Simulation summary

When HfTe6Ti (P1, No. 1) is calculated with SG4 (remark: doubtful: it includes the strain energy of another functional's geometry), the mixing energy relative to HfTe3 and TiTe3 in the P21/m structure is 4.954 meV per atom. We ran PET-OMat-S (machine-learned potential) on Hf2Te9Ti (P-1, No. 2) (remark: doubtful: it includes the strain energy of another functional's geometry) and found that its mixing energy relative to HfTe3 and TiTe3 in the P21/m structure is 2.115 meV per atom.